Simulation summary

bare Cu(111), surface Cu atom (bonded to H and 9 Cu, and to Si of the adsorbate; level with the adsorbate-free surface's top heavy atom; one of 2 alike) beside intact adsorbed SiH2(NMe2)2, coverage 1.14 per nm² by r²SCAN on r²SCAN+rVV10 geometries → Bader charge of Cu (ground state) -0.02 e, Bader charge of Cu (with the core hole, counting its charge) 0.49 e